Computed values

## Cu₂GeSe₂Te (space group Imm2, No. 44)
optB88-vdW results
DOS within ~0.2 eV of EF: 0.137 states/eV per atom

## Cu₂AuBiSe₄ (space group I-42m, No. 121)
SevenNet-0 (machine-learned potential) results
compression modulus: 55 GPa

## Cd₂AgZn (space group P4mm, No. 99), on the lattice of Au2AgZn
r²SCAN+SOC results
DOS within ~0.2 eV of EF: 0.216 states/eV per atom

## Cu₂SnGeO₆ (space group Pmm2, No. 25)
rSCAN results
remark: not the ground state; doubtful: it includes the strain energy of another functional's geometry
ΔHf: -1.27 eV per atom

## Mn2CoNi9 (space group P-3m1)
DFT-PBEsol results
magnetization M: 1.15 μ_B/atom

## ordered MgS₀.₅Se₀.₅ (space group I-42d, No. 122), -1% biaxial strain in the (001) plane
DFT-r2SCAN results
V/N: 24.1 Å³/atom

## HfGaAl₂ (space group I4/mmm, No. 139)
DFT-r2SCAN results
intrinsic resistivity at 300 K: 9.9 uOhm cm

## Ag₄S₃O₃ (space group P1, No. 1)
DFT (LDA) results
remark: doubtful: the gap is so narrow that the bands may be crossed or inverted
computed smallest direct gap: 0.147 eV

## lithium niobate-type zinc metagermanate, +5.4% shear strain between [1-100] and [11-20]
HSE12s results
computed energy gap: 4.09 eV

## In5P4As (space group R3m)
DFT (LDA) results
remark: doubtful: the gap is so narrow that the bands may be inverted
electron effective mass: 0.02 m_0

## GaBNP (space group Pmc2₁, No. 26), -1.2% uniaxial strain along [100]
DFT-r2SCAN results
a-axis length: 3.193 Å
b lattice parameter: 5.696 Å
c-axis length: 5.158 Å
mass density: 4.444 g/cm3
average nearest-neighbor distance ⟨dNN⟩: 1.794 Å
minimum first-shell distance around B: 1.602 Å

## Pb₃InO (space group Pm-3m, No. 221)
DFT-HSE06 results
V/N: 25.3 Å³/atom

## NiAg₂Si (space group I-4m2, No. 119)
DFT-PBEsol results
lowest zone-center optical phonon frequency (negative if imaginary): 58.94 cm-1

## AgZn₂AlO₄ (space group I-42m, No. 121)
DFT-PBEsol results
compression modulus: 138 GPa

## Cd₄Se₂STe (space group Cmmm, No. 65)
DFT-PBEsol results
computed energy gap: 0.00 eV

## magnesium orthogermanate (space group Cmc2₁, No. 36)
SCAN+rVV10 results
ΔHf: -2.58 eV per atom